Crystal & Case & Method & Remark & net Si gain per ALD cycle at a substrate temperature of 100 °C [atoms/nm²] & net Ti gain per ALD cycle at a substrate temperature of 100 °C [atoms/nm²] & net Si gain per ALD cycle at a substrate temperature of 200 °C [atoms/nm²] & net Ti gain per ALD cycle at a substrate temperature of 200 °C [atoms/nm²] & net Si gain per ALD cycle at a substrate temperature of 300 °C [atoms/nm²] & net Ti gain per ALD cycle at a substrate temperature of 300 °C [atoms/nm²] \\
\hline
thermal ALD of TiSi$_2$ on Si-terminated C54-TiSi$_2$(111) using a Ti(CH$_3$)Cl$_3$/Si$_2$Cl$_6$/H$_2$ pulse sequence & doses: 10 Pa for 2 s then 100 Pa for 10 s then 100 Pa for 10 s, with 5 s purges & a mean-field microkinetic model on RPBE//rev-vdW-DF2 (worse than guessing on published processes) & this model missed its lab check; the model has no sink for the precursor's carbon, so any that stays limits growth; saturation is unsure, as dense layers rebuild the surface; no growth of TiSi2; that may be false, as this functional puts deposition too far uphill & 0.00 & 0.00 & 0.00 & 0.00 & 0.00 & 0.00 \\